Q: What does r²SCAN with HSE06 band edges give for a vacancy on the B sublattice (VB) in Sr7Zr(BO3)6 (R-3, no. 148)?
A: The zero-phonon line for hole capture in charge state -3 is 3.04 eV, the dFC (hole capture, initial charge state -3) is 1.13 eV, the mean phonon energy of the q → q + 1 hole-capture transition with q = -3 is 34 meV, the S (Huang–Rhys, lower bound) for h⁺ capture at q = -3 is 33.5, the classical barrier for nonradiative hole capture in charge state -3 is 0.80 eV and the peak emission energy Eem for hole capture at charge -3 (if radiative) is 1.90 eV.

Q: What does r²SCAN with HSE06 band edges give for a vacancy on the Cu sublattice (VCu) in Cu2HfTe2S (C2/m, no. 12) (Wyckoff position 4i (0.29, 0, 0.58), at the chemical potential limit that most favours the defect)?
A: The midgap formation energy is 0.05 eV.

Task: estimate the r²SCAN+rVV10 result for a (101)-oriented surface of BaMnSb2 (I4/mmm, no. 139) (Sb-terminated, with Mn beneath).
Answer: vacuum work function 3.37 eV

Task: estimate the r2SCAN result for a (10-10)-oriented surface of YH3 (P63cm, no. 185) (H-terminated, with YH, H and YH3 beneath).
Answer: half the trace of the surface stress tensor (tensile positive) 0.4 N/m

Q: What does r2SCAN give for a (110)-oriented surface of Cu3SnF8 (C222, no. 21) (terminated by a half layer of Cu, with F beneath)?
A: The vacuum work function is 5.36 eV.

Q: What does r²SCAN with HSE06 band edges give for Mg on V's site in Mg2V2O7 (P-1) (site 2i at 0.36 0.29 0.86)?
A: The trap level Et − Ev (2-/3-) is 3.33 eV and the trap depth Ec − Et (2-/3-) is 0.99 eV.

Q: What does r2SCAN give for a (110)-oriented surface of RbInP2O7 (P21/c, no. 14) (O-terminated, with a half layer of Rb2O2 and Rb beneath)?
A: The out-of-plane displacement of outer oxygen atoms (positive away from the slab centre) is 0.03 Å.

Q: What does r²SCAN with HSE06 band edges give for Sb on Ti's site in ScTiSbO6 (P-31c) (remark: further charges may be stable)?
A: The zero-phonon line for hole capture in charge state 0 is 3.84 eV, the dFC (hole capture, initial charge state 0) is 0.84 eV, the mean phonon energy of the q → q + 1 hole-capture transition with q = 0 is 77 meV, the S (Huang–Rhys, lower bound) for h⁺ capture at q = 0 is 10.9, the classical barrier for nonradiative hole capture in charge state 0 is 2.66 eV and the peak emission energy Eem for hole capture at charge 0 (if radiative) is 2.99 eV.